Formula	Symmetry	System	Functional	Resistivity change with the assumed scattering rate scaled by 0.1 [%]	DMFT power factor in the paramagnetic state at 600 K [μW/(cm K²)]	Paramagnetic DMFT electronic thermal conductivity at 600 K [W/m·K]
Fe3Si	Fm-3m	double counting: fixed, bands: r2scan, kelvin: 600	r²SCAN+DMFT at 600 K with a fixed double counting	6	0.9	8.8